harmonic transition-state theory on rev-vdW-DF2 predicts that the fragmentation of surface-bound Ir(cyclo[C(CHCH3)CHCHCHCH])(cod) into Ir(cod) and cyclo[C(CHCH3)CHCHCHCH] adsorbates on iridium (111) (cod: 1,5-cyclooctadiene) (remark: this method missed its lab check on barriers) has a log10 of the forward rate constant in s⁻¹ at 200 °C of 9.9, a log10 of the forward rate constant in s⁻¹ at 300 °C of 10.6, a log10 of the forward rate constant in s⁻¹ at 400 °C of 11.0 and a log10 of the reverse reaction rate per site in s⁻¹ at unit coverages and 300 °C of 5.1.

harmonic transition-state theory on RPBE//rev-vdW-DF2 predicts that the reaction Sc(Me-amd)3* → Sc(Me-amd)2* + Me-amd* on Al/Sc-terminated Al3Sc(111) (Me-amd: N,N'-dimethylacetamidinate) (remark: the reactant is unbound in this method, so this means little) has a log10 of the forward rate constant in s⁻¹ at 200 °C of 10.6, a log10 of the forward rate constant in s⁻¹ at 300 °C of 10.9 and a log10 of the forward rate constant in s⁻¹ at 400 °C of 11.1.

harmonic transition-state theory on RPBE//rev-vdW-DF2 gives Ni(cyclo[CCHCHCHCH])(NO)* → Ni(NO)* + cyclo[CCHCHCHCH]* on the Al/Ni-terminated NiAl(110) surface (remark: the barrier may be too low, as DFT didn't follow the whole path; DFT didn't follow the whole path) a log10 of the forward rate constant in s⁻¹ at 200 °C of -3.3, a log10 of the forward rate constant in s⁻¹ at 300 °C of -0.4, a log10 of the forward rate constant in s⁻¹ at 400 °C of 1.6 and a log10 of the reverse reaction rate per site in s⁻¹ at unit coverages and 300 °C of 1.4.

harmonic transition-state theory on rev-vdW-DF2 predicts that H atom transfer from adsorbed AlH(CH3O) to the Al-terminated Al3Ta(110) surface, leaving Al(CH3O)* (remark: this method missed its lab check on barriers; the saddle is mainly another motion than the bond's breaking) has a log10 of the forward rate constant in s⁻¹ at 200 °C of 4.1, a log10 of the forward rate constant in s⁻¹ at 300 °C of 5.7, a log10 of the forward rate constant in s⁻¹ at 400 °C of 6.8 and a log10 of the reverse reaction rate per site in s⁻¹ at unit coverages and 300 °C of 13.1.

harmonic transition-state theory on r2SCAN+rVV10//rev-vdW-DF2 predicts that the elementary step CF2* + * → CF* + F* on Rh(111) (remark: the same calculation in rev-vdW-DF2 missed its lab check on barriers; the slab's lower magnetic state isn't used) has a log10 of the forward rate constant in s⁻¹ at 200 °C of 9.0, a log10 of the forward rate constant in s⁻¹ at 300 °C of 9.7, a log10 of the forward rate constant in s⁻¹ at 400 °C of 10.1 and a log10 of the reverse reaction rate per site in s⁻¹ at unit coverages and 300 °C of 2.0.

harmonic transition-state theory on r2SCAN+rVV10//rev-vdW-DF2 predicts that MoO2Br2* → MoOBr2* + O* on Mo(110) with 8.0 × 10¹⁴ O atoms/cm² present beforehand (1.12 nm² cell) (remark: the same calculation in rev-vdW-DF2 missed its lab check on clean surfaces' barriers; the layer rearranges into a higher form than its reference, and a lower one may exist; it may split as it lands; the barrier may be far too high, as the path may not begin at the reactant's lowest pose; the saddle has no imaginary mode on a rigid slab) has a log10 of the forward rate constant in s⁻¹ at 200 °C of 7.3, a log10 of the forward rate constant in s⁻¹ at 300 °C of 8.3 and a log10 of the forward rate constant in s⁻¹ at 400 °C of 9.0.

harmonic transition-state theory on optB88-vdW//rev-vdW-DF2 predicts that the elementary step CH3NCC(CH2)O* → CH3NC* + CH2CO* on Ni-terminated δ-phase Ni2Si(100) (b < a < c setting) (remark: the same calculation in rev-vdW-DF2 missed its lab check on barriers) has a log10 of the forward rate constant in s⁻¹ at 200 °C of 5.5, a log10 of the forward rate constant in s⁻¹ at 300 °C of 7.2, a log10 of the forward rate constant in s⁻¹ at 400 °C of 8.4 and a log10 of the reverse reaction rate per site in s⁻¹ at unit coverages and 300 °C of 6.2.

harmonic transition-state theory on RPBE//rev-vdW-DF2 gives the elementary step CH3CCH* + * → CH3CC* + H* on Ru(10-15) a log10 of the forward rate constant in s⁻¹ at 200 °C of 12.3, a log10 of the forward rate constant in s⁻¹ at 300 °C of 12.5, a log10 of the forward rate constant in s⁻¹ at 400 °C of 12.6, a log10 of the reverse reaction rate per site in s⁻¹ at unit coverages and 300 °C of 6.8 and a log10 γ at 300 °C, γ = reaction probability per gas-surface collision of 0.0.